According to r²SCAN, RhCo5 (P-62m) has a shear sound speed (polycrystalline) of 3.019 km/s and a Debye temperature from elastic constants of 448.9 K.

According to r²SCAN, the sodium mercury telluride NaHgTe (C2/m, no. 12) has a shear sound speed (polycrystalline) of 0.913 km/s and a Debye temperature from elastic constants of 94.46 K.

At the GGA-PBEsol level, the yttrium scandium thallium selenide YScTl2Se4 (P2/m, no. 10) shows a shear sound speed (polycrystalline) of 2.014 km/s and a Debye temperature from elastic constants of 223.7 K.

According to HSE06+D3(BJ), the europium ruthenium arsenide EuRuAs (P4/nmm, no. 129) has a shear sound speed (polycrystalline) of 2.332 km/s and a Debye temperature from elastic constants of 284.6 K.

At the r²SCAN level, the indium gallium aluminum phosphide InGa2Al3P6 (P3m1, no. 156) shows a shear sound speed (polycrystalline) of 3.787 km/s and a Debye temperature from elastic constants of 452.5 K.

According to MACE-MPA-0 (machine-learned potential), the tantalum cobalt germanide TaCoGe (P-43m, no. 215) has a shear sound speed (polycrystalline) of 2.246 km/s and a Debye temperature from elastic constants of 297.2 K.

At the MACE-MPA-0 (machine-learned potential) level, SrRh2SiGe (Fmm2, no. 42) (Fmm2 order) shows a shear sound speed (polycrystalline) of 2.618 km/s and a Debye temperature from elastic constants of 323.7 K.

According to r²SCAN, InAl4As4Sb (I-4m2, no. 119) has a shear sound speed (polycrystalline) of 2.997 km/s and a Debye temperature from elastic constants of 338.5 K.

At the PET-OMat-S (machine-learned potential) level, KNa2Au3AsP (P1) shows a shear sound speed (polycrystalline) of 1.135 km/s and a Debye temperature from elastic constants of 130.9 K.

According to GGA-PBEsol, intermetallic Sc2TaCo (Imm2, no. 44) has a shear sound speed (polycrystalline) of 2.690 km/s and a Debye temperature from elastic constants of 342.6 K.

According to GGA-PBEsol, the zinc iridium fluoride ZnIrF6 (P-31c, no. 163) has a shear sound speed (polycrystalline) of 1.958 km/s and a Debye temperature from elastic constants of 280.7 K.

According to GGA-PBEsol, UPd2Ge2 (I4/mmm) has a shear sound speed (polycrystalline) of 1.950 km/s and a Debye temperature from elastic constants of 251.8 K.

At the MACE-MPA-0 (machine-learned potential) level, intermetallic Ir4CuNi3 (P-1, no. 2) shows a shear sound speed (polycrystalline) of 2.596 km/s and a Debye temperature from elastic constants of 368.4 K.

According to r²SCAN, InGa3AsSb3 (Amm2, no. 38) has a shear sound speed (polycrystalline) of 2.439 km/s and a Debye temperature from elastic constants of 263.1 K.

According to GGA-PBEsol, Mn2Ni4SiGe (P4/mmm) has a shear sound speed (polycrystalline) of 2.120 km/s and a Debye temperature from elastic constants of 318.4 K.

According to PET-MAD-S 1.6 (machine-learned potential), Ag2CdSnS2Se2 (P1, no. 1) has a shear sound speed (polycrystalline) of 1.303 km/s and a Debye temperature from elastic constants of 146.2 K.